formula	symmetry	system	functional	formation energy from the elements [eV per atom]	observed
KCrCl3	P21/c	-	r2SCAN+U+rVV10	-1.75	KCrCl3 (phase not stated): formation enthalpy = -203.7 kcal/mol, or -1.767 eV/atom
GdPb3	#221	-	DFT-r2SCAN	-0.38	formation enthalpy = -42.88 kcal/mol (AuCu3 type, 298 K, DTA)
fcc K	-	-	DFT-r2SCAN	0.00	-
CaTe	P63/mmc	no spin	DFT-PBE	-1.52	CaTe (Fm-3m): formation enthalpy = -272.1 kJ/mol
Mg2NiFeO4	#9	-	PBE+U	-2.14	-
Cs3BiTe3	#161	-	DFT-PBE	-0.82	-
ScW3B4	#25	-	DFT-r2SCAN	-0.51	-
Tl2AuCrF6	#225	-	r2SCAN+U	-2.08	-
BaGe2	Pnma	-	DFT-r2SCAN	-0.63	-
tetragonal Ru2Sn3	-	-	DFT-r2SCAN	-0.15	-
Pd3Se5Cl	#2	-	r2SCAN+rVV10	-0.37	-
K3As7	#11	-	r2SCAN+rVV10	-0.40	-
gamma-PdCl2	-	-	r2SCAN+rVV10	-0.71	PdCl2 (phase not stated): formation enthalpy = -0.585 eV/atom (298 K)
Ba2Ir3B2	#166	treated as non-magnetic	DFT-r2SCAN	-0.36	-
UV2O6	#162	-	r2SCAN+rVV10	-3.05	-
Cu2Sb-type Fe2As	-	-	DFT-r2SCAN	0.09	-
full-Heusler Ru2VGe	-	-	DFT-PBE	-0.34	-
AsF	#11	-	r2SCAN+rVV10	-1.27	-
Ti2ON2	#73	-	r2SCANh	-2.16	-
Fr2CsScBr6	Fm-3m	-	r2SCAN+rVV10	-1.99	-
LiSn2P2	#166	-	DFT-r2SCAN	-0.27	-
TiMn6Ge6	#35	-	DFT-r2SCAN	-0.15	-
GdCdZn	#194	-	DFT-r2SCAN	-0.35	-
Ca2Co3Ge5	#15	-	DFT-r2SCAN	-0.36	-